According to rev-vdW-DF2, HCOOH adsorbed on Ru(10-15) precovered with 1.2 dmbd per nm² (1.69 nm² cell, dmbd: 2,3-dimethylbutadiene) (remark: an adsorbed state may be short-lived) has a net Bader charge on the adsorbate of -0.50 e, a work function change on adsorption of -0.04 eV and a highest harmonic wavenumber of the adsorbate of 3537 cm-1.

At the rev-vdW-DF2 level, COOH adsorbed on Rh(111) precovered with 1.3 (Cp) per nm² (1.57 nm² cell) shows a net Bader charge on the adsorbate of -0.32 e, a work function change on adsorption of 0.12 eV and a highest harmonic wavenumber of the adsorbate of 3518 cm-1.

According to rev-vdW-DF2, NH3 adsorbed on the Ir(211) surface with 1.6 preadsorbed Cp ligands per nm² (in-plane cell area 1.82 nm²) has a net Bader charge on the adsorbate of 0.19 e, a work function change on adsorption of -0.36 eV and a highest harmonic wavenumber of the adsorbate of 3445 cm-1.

At the r2SCAN+rVV10 level, WF6 adsorbed on an α-cristobalite SiO2(101) slab carrying 4.9 NH2 per nm² (adsorbed as the whole molecule, 0.61 per square nanometre) (remark: the surface is metastable, as it has a lower form) shows a net Bader charge on the adsorbate of -0.29 e and a vacuum level shift on adsorption of 0.97 eV.

At the rev-vdW-DF2 level, Mo(CH2CHCHCH2) on the (110) surface of molybdenum precovered with 8.0 oxygen atoms per nm² (in-plane cell area 1.12 nm²) shows a net Bader charge on the adsorbate of 0.44 e, a work function change on adsorption of -0.69 eV and a highest harmonic wavenumber of the adsorbate of 3127 cm-1.

At the rev-vdW-DF2 level, CO adsorbed on Al/Rh-terminated RhAl(110) precovered with 4.0 Al(CH3) per nm² (1.01 nm² cell) shows a net Bader charge on the adsorbate of -0.24 e, a work function change on adsorption of 0.09 eV and a highest harmonic wavenumber of the adsorbate of 1951 cm-1.

According to r2SCAN+rVV10, GaN(0001) with NH2 on three of every four top Ga atoms and NH3 on the fourth, with adsorbed Mo(CO)6 (adsorbed as the whole molecule, 0.95 per square nanometre) (remark: the slab has an unscreened polarization field) has a net Bader charge on the adsorbate of -0.03 e and a vacuum level shift on adsorption of 0.04 eV.